DFT results

Compound	Symmetry	Case	Functional	Remark	Ionization potential [eV]	expt.
SrCaOsH6	F-43m	(110) surface, 7.8 Å film	PBEsol	-	4.0	-
tetragonal HfO2(100) surface	-	5.4 Å thick	HSE03	-	5.4	-
quartz-type GeO2(0001) surface	-	11.4 Å thick	HSE06@PBE	-	9.7	-
GaSb	-	(110) thin film, approx. thickness 11 Å, As instead of the outermost Sb	PBEsol	-	4.7	-
ZnCl2	R-3m	two-dimensional structure, 4-layer	HSE06@PBE	-	8.8	-
GeSiCSn(11-20) surface	P3m1	7.4 Å thick	AM05	-	4.4	-
Bi4SSe5	-	Ga atom occupying a Bi lattice site (Ga_Bi) (site 2 of 4) in a sheet, 1/8 substitution	PBE	-	5.9	-
MoW2S6	Cm	two-dimensional structure, 3-layer	WC	doubtful	5.2	-
15R-ZnS(11-20) surface	-	3.8 Å thick	PBEsol	-	6.2	ZnS (phase not stated): ionisation energy = 7.5 eV
B4 MgSe(11-20) surface	-	6.3 Å thick	optB88-vdW	-	6.2	-
hawleyite (CdS)	-	(110)-oriented surface, 6.2 Å thick	WC	-	5.9	CdS (phase not stated): ionisation energy = 6.7 eV (single crystal, (110) face, 1x1 surface)
In2S3	R-3c	(0001) surface, 5.9 Å film	rSCAN	-	6.2	-